ωB97M-V//ωB97X-D3(BJ) run on gas-phase dissociative electron attachment e⁻ + AuMe3 → AuMe2⁻ + CH3 (remark: not checked against measurements) finished: minimum energy thermochemically required for the reaction at 0 K = -0.97 eV
B2GP-PLYP-D3(BJ)//ωB97X-D3(BJ) run on gas-phase dissociative electron attachment e⁻ + CuCp(PF3) → CuCp + PF3⁻ (remark: not checked against measurements) finished: minimum energy thermochemically required for the reaction at 0 K = 2.43 eV
ωB97M-V//ωB97X-D3(BJ) run on gas-phase DEA reaction TiCl₂(OH) + e⁻ → TiCl(OH) + Cl⁻ (remark: not checked against measurements) finished: minimum energy thermochemically required for the reaction at 0 K = 1.06 eV
r²SCAN-D4//ωB97X-D3(BJ) run on Ni–H bond scission on electron attachment to gas-phase NiH giving Ni⁻ and neutral H (remark: not checked against measurements; the double hybrid and the other functionals disagree) finished: minimum energy thermochemically required for the reaction at 0 K = 1.82 eV
ωB97M-V//ωB97X-D3(BJ) run on the gas-phase dissociative ionization e⁻ + MoF3(NH2) → MoF2(NH2) + F⁺ + 2 e⁻ (remark: not checked against measurements) finished: minimum energy thermochemically required for the reaction at 0 K = 22.00 eV
CCSD(T)//ωB97X-D3(BJ) run on gas-phase electron-impact dissociative ionization RuFCl₂ + e⁻ → Cl⁺ + RuFCl + 2e⁻ (remark: not checked against measurements) finished: minimum energy thermochemically required for the reaction at 0 K = 15.22 eV
ωB97M-V//ωB97X-D3(BJ) run on dissociative electron capture by gaseous Ga(O)H to give GaH⁻ and atomic oxygen (remark: not checked against measurements) finished: minimum energy thermochemically required for the reaction at 0 K = 4.11 eV
PBE0-D3(BJ)//ωB97X-D3(BJ) run on gas-phase DEA channel SnH₂(OH)₂ + e⁻ → SnH₂(OH)⁻ + OH (remark: not checked against measurements) finished: minimum energy thermochemically required for the reaction at 0 K = 1.80 eV